First-principles data

Formula & Space group & Case & Functional & Energy released on O2 uptake [eV per molecule] & First-step O2 uptake by mass [%] \\
\hline
rhombohedral Al7Ti2C & R-3m & species: O2 & r²SCAN & 10.94 & 12.3 \\
tetragonal In4Au3La & P4/mmm & species: O2 & r²SCAN & 9.34 & 1.1 \\
hexagonal PdMgP & P-62m & species: O2 & r²SCAN & 9.74 & 7.4 \\
hexagonal Au4BaK & P6/mmm & species: O2 & r²SCAN & 6.80 & 1.2 \\